DFT results

Compound & System & Theory & Remark & Core-level As 3d5/2 binding energy (from the vacuum level of the adsorbate-free surface, calibrated to one measured line) [eV] \\
\hline
In$_{0.5}$Ga$_{0.5}$As(110) (clean surface) & surface As atom (bonded to 2 Ga and In, and to Si of the adsorbate; 0.5 Å below the adsorbate-free surface's top heavy atom) beside reacted SiH2Cl2 (split into ClH2Si (on As) and Cl (on Ga)), coverage 0.69 per nm² & PBEsol ΔSCF on r²SCAN+rVV10 geometries & its lab check passed, but had no case like this; the alloy is an ordered stand-in; its calibration, in a metal, may not carry over; other products may be lower & 46.04 \\
pristine β-Ga$_{2}$O$_{3}$(010) & As atom (in AsH2; bonded to 2 H, and to 2 Ga of the surface) of reacted AsH3 (split into AsH2 (on Ga) and H (on O)), coverage 0.73 per nm² & HSE06 ΔSCF on r²SCAN+rVV10 geometries & its lab check passed, but had no case like this; the surface is metastable, as it has a lower form; its calibration, in a metal, may not carry over; other products may be lower & 48.37 \\